- cyclo[CCHCH(O)CHCHCH] adsorbed on W(110): rev-vdW-DF2 shortest O–W bond length between adsorbate and surface 2.10 Å, shortest C–W bond length between adsorbate and surface 2.18 Å, O–C bond length in the adsorbate 1.52 Å, r_max(C–C), adsorbate-internal bonds 1.52 Å